LiSn (space group P4/mmm) by PBEsol => net magnetic moment μ 0.00 μB per atom
YBeBO4 (space group I-4) by r²SCAN => net magnetic moment μ 0.00 μB per atom
Ni₂S₄V (space group I-42m) by PBEsol => net magnetic moment μ 0.00 μB per atom
HgI₄Zn (space group Pban) by vdW-DF-cx => net magnetic moment μ 0.00 μB per atom
chalcopyrite MgN₂Si by r2SCAN+rVV10 => net magnetic moment μ 0.00 μB per atom
double perovskite Ba₂HoO₆Sb by r²SCAN (remark: 4f moments left out) => net magnetic moment μ 0.00 μB per atom
SbTeTh (space group I4/mmm) by r²SCAN => net magnetic moment μ 0.00 μB per atom
NaAgBr2 (space group Pmmn) by r²SCAN => net magnetic moment μ 0.00 μB per atom
Ru₂ScSi₂ (space group I4/mmm) by r²SCAN => net magnetic moment μ 0.00 μB per atom
S₆Ta₃Y (space group R32) by r²SCAN => net magnetic moment μ 0.00 μB per atom
Ag₃BaPt (space group I4mm) by r²SCAN => net magnetic moment μ 0.00 μB per atom
AgCa₃Si₅ (space group P-62m) by r²SCAN => net magnetic moment μ 0.00 μB per atom